optB88-vdW//rev-vdW-DF2 predicts that the reaction Al(CH3CH(CH2)CH3)(N(CH3)2)* → Al(N(CH3)2)* + CH3CH(CH2)CH3* on Al-terminated Al3Ta(110) (remark: this method puts whole depositions too far uphill) has a reaction energy relative to isolated adsorbed species, without coadsorbate interactions of 0.83 eV.
rev-vdW-DF2 predicts that Al(CH3)2BrCl(a) → Al(CH3)BrCl(a) + CH3(a) at the Al-terminated Al3Ti(110) surface (remark: this method puts whole depositions too far uphill) has a reaction energy relative to isolated adsorbed species, without coadsorbate interactions of -0.32 eV.
RPBE//rev-vdW-DF2 predicts that the reaction Co(acac)2* → Co(CH3C(O)CHC(CH2)O)(acac)* + H* on Al/Co-terminated CoAl(110) (acac: acetylacetonate) (remark: this method puts whole depositions too far uphill; the program warned about an electronic state) has a reaction energy relative to isolated adsorbed species, without coadsorbate interactions of -1.02 eV.
optB88-vdW//rev-vdW-DF2 predicts that the decomposition of surface-bound SiClCH3 to surface-bound CH3 and SiCl on silicon-terminated C54-TiSi2(111) (remark: not checked against measurements) has a reaction energy relative to isolated adsorbed species, without coadsorbate interactions of 0.52 eV.